Crystal & Space group & Method & Magnetization M [Bohr magnetons per atom] \\
\hline
Th2IBrCl6 & C2 & r²SCAN+rVV10 & 0.00 \\